Computed values

Formula & Space group & Case & Method & Result \\
\hline
monoclinic ordered BaMnRhAs$_{1.5}$P$_{0.5}$ & C2, no. 5 & - & r²SCAN & density of states within about 0.4 eV of the Fermi level 0.626 states/eV per atom \\
tetragonal K$_2$NaMnCl$_6$ & I4/m, no. 87 & cesium substitutional on potassium (CsK), 1 in every 6 substituted & GW (G0W0 from r²SCAN) & computed gap between filled and empty levels 2.732 eV \\